* amorphous Al₂O₃ with 7.2 OH per 100 Å² of surface, reaction MoCl5 → MoCl4* + Cl* at a full inhibitor layer of phenylphosphonic acid (bound by PhPO3H2 + OH* → PC6H6O3* + H2O; 3.6 per nm²), less one molecule per cell,, 1.11 nm² cell, gas at 10 Pa: transition-state theory on optB88-vdW//r2SCAN+rVV10 (remark: not checked against measurements; an unconfirmed saddle; one patch of a glass that a learned potential made; the product can fall back, so it assumes a further step that takes 1 s; the reference layer relaxed to a lower form; the slab has a lower form; with estimated vibrations) log10 of the net turnover frequency in s⁻¹ at 250 °C, neglecting competing reactions -21.9, log10 of the net turnover frequency in s⁻¹ at 400 °C, neglecting competing reactions -20.1, log10 of the net turnover frequency in s⁻¹ at 550 °C, neglecting competing reactions -19.0
* amorphous HfO2 with 6.7 OH per nm², reaction O-H* + ZrCl4 → O-ZrCl3* + HCl at a full inhibitor layer of (dimethylamino)trimethylsilane (bound by SiMe3(NMe2) + H* → SiC3H9* + C2H7N; 2.5 per nm²), 1.19 nm² cell, gas at 10 Pa: transition-state theory on ωB97M-V//r2SCAN+rVV10 (remark: not checked against measurements; one patch of a glass that a learned potential made; with estimated vibrations) log10 of the net turnover frequency in s⁻¹ at 150 °C, neglecting competing reactions 1.1, log10 of the net turnover frequency in s⁻¹ at 250 °C, neglecting competing reactions 3.0, log10 of the net turnover frequency in s⁻¹ at 350 °C, neglecting competing reactions 2.5
* pristine TiN(100), reaction InMe3 → InMe2* + Me* (InMe3 = trimethylindium) at a full inhibitor layer of aniline (bound by aniline → C6H6N* + ½ H2; 4.5 per nm²), 1.78 nm² cell, gas at 10 Pa: transition-state theory on optB88-vdW//r2SCAN+rVV10 (remark: not checked against measurements; a higher saddle may lie on the way; no saddle was found; the product can fall back, so it assumes a further step that takes 1 s; the products lie above the transition state; with estimated vibrations) log10 of the net turnover frequency in s⁻¹ at 150 °C, neglecting competing reactions -36.1, log10 of the net turnover frequency in s⁻¹ at 250 °C, neglecting competing reactions -32.0, log10 of the net turnover frequency in s⁻¹ at 350 °C, neglecting competing reactions -29.1
* (110)-oriented Mo with a (2×1) superstructure of O in threefold hollows (one O per two surface Mo atoms), reaction HfCp(NMe2)3 → Hf(NMe2)3* + C5H5* (HfCp(NMe2)3 = (cyclopentadienyl)tris(dimethylamido)hafnium), 1.12 nm² cell, gas at 10 Pa: transition-state theory on optB88-vdW//r2SCAN+rVV10 (remark: r2SCAN+rVV10 missed its lab check on sticking probabilities; a higher saddle may lie on the way; crowded by its periodic images; the product can fall back, so it assumes a further step that takes 1 s; the saddle may be that of another motion; with estimated vibrations) log10 of the net turnover frequency in s⁻¹ at 150 °C, neglecting competing reactions 1.8, log10 of the net turnover frequency in s⁻¹ at 250 °C, neglecting competing reactions 0.8, log10 of the net turnover frequency in s⁻¹ at 350 °C, neglecting competing reactions -0.1, log10 of the net turnover frequency in s⁻¹ at 450 °C, neglecting competing reactions -1.7
* H-capped germanium (100)-(2×1) surface, one H on each atom of the dimers, reaction Ge-H* + Hf(NMe2)4 → Ge-Hf(NMe2)3* + HNMe2 (Hf(NMe2)4 = tetrakis(dimethylamido)hafnium), 1.28 nm² cell, gas at 10 Pa: transition-state theory on r2SCAN+rVV10 (remark: this method missed its lab check on sticking probabilities) log10 of the net turnover frequency in s⁻¹ at 150 °C, neglecting competing reactions 1.6, log10 of the net turnover frequency in s⁻¹ at 250 °C, neglecting competing reactions 0.8, log10 of the net turnover frequency in s⁻¹ at 350 °C, neglecting competing reactions 0.3, log10 of the net turnover frequency in s⁻¹ at 450 °C, neglecting competing reactions -0.1
* bare W(110), reaction Hf(NMe2)4 → Hf(NMe2)3* + NMe2* (Hf(NMe2)4 = tetrakis(dimethylamido)hafnium) at a full inhibitor layer of 1-hexene (bound by BuCHCH2 → C6H11* + ½ H2; 3.4 per nm²), 1.48 nm² cell, gas at 10 Pa: transition-state theory on optB88-vdW//r2SCAN+rVV10 (remark: not checked against measurements; from a constrained structure, not a true saddle; the final products' energy is unknown; with estimated vibrations) log10 of the net turnover frequency in s⁻¹ at 150 °C, neglecting competing reactions -39.8, log10 of the net turnover frequency in s⁻¹ at 250 °C, neglecting competing reactions -33.6, log10 of the net turnover frequency in s⁻¹ at 350 °C, neglecting competing reactions -29.3
* a-Si₃N₄ with an areal density of 4.3 per nm² for NH₂ and 4.3 per nm² for NH, reaction N-H* + Hf(NMe2)4 → N-Hf(NMe2)3* + HNMe2 (Hf(NMe2)4 = tetrakis(dimethylamido)hafnium) at a full inhibitor layer of benzoic acid (bound by PhCOOH + NH2* → C7H5O2* + NH3; 4.3 per nm²), less one molecule per cell,, 1.16 nm² cell, gas at 10 Pa: transition-state theory on HSE06-D3(BJ)//r2SCAN+rVV10 (remark: not checked against measurements; a higher saddle may lie on the way; its edge-sharing tetrahedra may be unusually reactive; one patch of a glass that a learned potential made; the slab has a lower form; with estimated vibrations) log10 of the net turnover frequency in s⁻¹ at 150 °C, neglecting competing reactions -45.2, log10 of the net turnover frequency in s⁻¹ at 250 °C, neglecting competing reactions -37.9, log10 of the net turnover frequency in s⁻¹ at 350 °C, neglecting competing reactions -32.9
* hydroxylated monoclinic ZrO2(-111), with 4.5 bridging OH per nm², carrying the product of O-H* + Ru(dmpd)2 → O-Ru(dmpd)* + Hdmpd, reaction Ru(dmpd)* + H2 → RuH* + Hdmpd, 1.33 nm² cell, gas at 10 Pa: transition-state theory on r2SCAN+rVV10 (remark: not checked against measurements; a structure isn't fully relaxed; includes a rearrangement of the surface; the precursor's own reaction is doubtful; the product can fall back, so it assumes a further step that takes 1 s; with estimated vibrations) log10 of the net turnover frequency in s⁻¹ at 150 °C, neglecting competing reactions -12.2, log10 of the net turnover frequency in s⁻¹ at 250 °C, neglecting competing reactions -12.0, log10 of the net turnover frequency in s⁻¹ at 350 °C, neglecting competing reactions -11.9, log10 of the net turnover frequency in s⁻¹ at 450 °C, neglecting competing reactions -11.8